Computed values

compound & space group & case & theory & remark & result \\
\hline
Zr$_{2}$MnIr$_{2}$NiAl$_{2}$ & P$\bar{4}$m2 & neutral Ir vacancy (site 1 of 2), supercell of 32 atoms & r2SCAN & doubtful: the cells may be in different spin or electronic states, so their differences needn't come from the stated change & density of electronic states g(E) within roughly 0.4 eV on either side of the Fermi level 0.588 states/eV per atom; net μ$_{spin}$ per cell 9.937 μ_B \\
Ir$_{2}$AuZn$_{3}$ & P4/mmm & - & PET-MAD-S 1.6 (machine-learned potential) & - & bulk modulus 172 GPa \\
Ag9Cu & P4/m & (110) surface, 18.0 Å film & r2SCAN & doubtful & density of electronic states g(E) within roughly 0.2 eV on either side of the Fermi level 0.267 states/eV per atom \\
Y6Ge2BiTe3 & C2/m & neutral Bi-on-Te antisite (site 1 of 2), 36-atom cell, from the pure elements & HSE06 & doubtful: it includes the strain energy of another functional's geometry & energy of formation 1.1 eV \\